Simulation summary

compound, symmetry, system, functional, remark, energy of substitution [eV]
ScZr2As (scandium zirconium arsenide), "Cmcm, #63", "Sb dopant on an As site (Sb_As), site fraction 1/6", PBEsol, -, 1.12
TiV3C2P2, "P3m1, #156", "Se dopant on a P site (Se_P) (next to 3 Ti and 3 V), site fraction 1/8", r2SCAN, -, 0.42
Ag2CuAl2 intermetallic, "R3m, #160", "Ni dopant on a Cu site (Ni_Cu), site fraction 1/7", HSE06, doubtful: it includes the strain energy of another functional's geometry, -0.18
Hf2Zr2Al3 intermetallic, "P6/mmm, #191", "Nb dopant on a Zr site (Nb_Zr), site fraction 1/12", MS-B86bl, doubtful: it includes the strain energy of another functional's geometry, 0.69
PbCdI4 (lead cadmium iodide), "C2/m, #12", "Bi dopant on a Cd site (Bi_Cd), site fraction 1/6", r2SCAN+rVV10, doubtful, 1.98
PtPd6Cu intermetallic, "P4/mmm, #123", "Zn dopant on a Cu site (Zn_Cu), site fraction 1/4", PBEsol, -, -1.18
NbMo3Se8 (niobium molybdenum selenide), "P-6m2, #187", "As dopant on a Se site (As_Se) (site 2 of 4), site fraction 1/24", LDA, doubtful: it includes the strain energy of another functional's geometry, 1.47
ZnGa2Se4 (zinc selenogallate), "P-42m, #111", "Bi dopant on a Se site (Bi_Se), site fraction 1/16", PET-OMat-S (machine-learned potential), -, 2.06
ZrSnPt3Se10 (zirconium tin platinum selenide), "P3m1, #156", "As dopant on a Se site (As_Se) (site 7 of 10), site fraction 1/30", PET-MAD-S 1.6 (machine-learned potential), doubtful: it includes the strain energy of another functional's geometry, 0.48
zinc orthosilicate-II, -, "Na dopant on a Si site (Na_Si), site fraction 1/6", PBEsol, -, 10.99
CdSiN2, "Pna2_1, #33", "C dopant on a N site (C_N) (site 2 of 2), site fraction 1/16", PBEsol, -, 3.56
Ba7In3O2 (barium indium oxide), "P2/m, #10", "La dopant on a Ba site (La_Ba) (site 3 of 4), site fraction 1/14", r2SCAN, -, -0.31
thortveitite-type lutetium disilicate, -, "Rh dopant on a Lu site (Rh_Lu), site fraction 1/6", PBEsol, -, 8.74
Mg2NiBr6 (magnesium nickel bromide), "C2/m, #12", "Te dopant on a Br site (Te_Br) (next to 2 Mg and 1 Ni), site fraction 1/18", PET-OMat-S (machine-learned potential), doubtful: it includes the strain energy of another functional's geometry, 2.33
Sr2Mg3Ag2, C2/m, "Au substituting for Mg (next to 4 Ag and 2 Mg), 1 in 12", r2SCAN, -, -0.75
Sr2SnO4 (distrontium stannate), "P4_2/ncm, #138", "Cr dopant on a Sn site (Cr_Sn), site fraction 1/4", r2SCAN, -, -0.82
Ga5Al2Sb7 (gallium aluminum antimonide), "I-4m2, #119", "Ge dopant on a Sb site (Ge_Sb) (site 4 of 4), site fraction 1/14", r2SCAN, -, 0.81
niobium gallium carbide MAX phase, "P6_3/mmc, #194", "Mo dopant on a Nb site (Mo_Nb), site fraction 1/16", HSE06, -, 1.02
Pt2Ni3 intermetallic, "R-3m, #166", "Co dopant on a Pt site (Co_Pt), site fraction 1/14", PET-OMat-S (machine-learned potential), -, 0.04
CdHgZnS3 (cadmium mercury zinc sulfide), "P2_1, #4", "In dopant on a Hg site (In_Hg), site fraction 1/6", HSE06, doubtful: it includes the strain energy of another functional's geometry, 0.19
paraelectric barium aluminum oxide, -, "Sc dopant on an Al site (Sc_Al), site fraction 1/12", r2SCAN+D3(BJ)-ATM, -, -0.01
RbKAlF5, Pmmm, "Tl substituting for K, 1 in 4", HSE06, doubtful: it includes the strain energy of another functional's geometry, 2.40
NaCl-type cadmium monosulfide, -, "Ca dopant on a Cd site (Ca_Cd), site fraction 1/16", HSE06, doubtful: it includes the strain energy of another functional's geometry, -3.34
Nb5Te4 (niobium telluride), "I4/m, #87", "I dopant on a Te site (I_Te), site fraction 1/12", r2SCAN, "doubtful: the cells may differ in a second way, such as a distortion that only some of them made, so their differences needn't come from the stated change", 0.31
ordered Sn0.125Ge0.25Si0.625, "I-42m, #121", "Al dopant on a Si site (Al_Si) (next to 4 Si), site fraction 1/25", PET-OMAD-S (machine-learned potential), -, 0.52
Bi4As3 (bismuth arsenide), "R-3m, #166", "Sb dopant on a Bi site (Sb_Bi) (3-fold site), site fraction 1/16", PBEsol, doubtful: it relaxed to a cell whose proportions differ from the given one's by over 8%, 0.05
CaPd4Sn2 intermetallic, "I4/mcm, #140", "Li dopant on a Pd site (Li_Pd), site fraction 1/16", PET-OMat-S (machine-learned potential), -, -0.13
ZnCN2 (zinc carbodiimide), "C2, #5", "As dopant on a N site (As_N), site fraction 1/16", PET-OMat-S (machine-learned potential), -, 2.32
TiTa2Si2, P4/mbm, "Al substituting for Si, 1 in 12", PET-OMAD-S (machine-learned potential), -, 1.22
TlCuPSe3, "P2_1/c, #14", "In dopant on a Tl site (In_Tl), site fraction 1/8", MACE-MPA-0 (machine-learned potential), -, 0.33
SnAs (tin monoarsenide), -, "Al dopant on an As site (Al_As) in a sheet, site fraction 1/18", mBEEF, doubtful: it includes the strain energy of another functional's geometry, 1.36
Zr4AuIn3 intermetallic, "P4/mmm, #123", "Na dopant on a Zr site (Na_Zr) (next to 8 In and 4 Zr), site fraction 1/16", r2SCAN+SOC, doubtful: it includes the strain energy of another functional's geometry, 1.08